DFT results

* threefold-coordinated N with a dangling bond (bonded to three Ga) near Si3N4/GaN interfaces on polar GaN faces, 0.8 Å into the GaN from interface 2, the N face, (000-1), of GaN against Si3N4, total charge 0, reaction: N• + H2 → N-H + H: r2SCAN meta-GGA (remark: one path at one site in one model; the released atom ends up bonded, not free; the reactants have a lower arrangement; only H's modes are counted; not checked against measurements) zero-point vibrational energy (ZPVE) correction to the forward barrier height, with H -0.083 eV, ΔE_ZPE‡ (forward, D) -0.058 eV, zero-point contribution to the barrier of the back reaction with hydrogen -0.301 eV, zero-point energy correction to the reverse barrier for deuterium -0.213 eV, ZPE correction to the reaction energy (H) 0.218 eV, difference in zero-point energy between products and reactants, with deuterium 0.155 eV